{"formula": "α-cristobalite SiO2(101) with 4.9 single silanols per nm²", "case": "reaction O-SiHCl2* + H → O-SiCl2* + H2 (hydrogen abstraction by a radical; following O-H* + SiHCl3 → O-SiHCl2* + HCl; the grafted Si is bonded to one O of the surface), 1.63 nm² cell", "xc": "rev-vdW-DF2//r²SCAN+rVV10", "remark": "not checked against measurements; no other adsorption site was searched", "adsorption energy E_ads of the reactant (negative = exothermic) [eV]": -0.03}
{"formula": "bare monoclinic WO3(001)", "case": "reaction SiMe3(NMe2) → SiMe3* + NMe2* (dissociative adsorption), 1.08 nm² cell", "xc": "r²SCAN+rVV10", "remark": "not checked against measurements", "E_ads before reaction (negative = bound) [eV]": -0.96}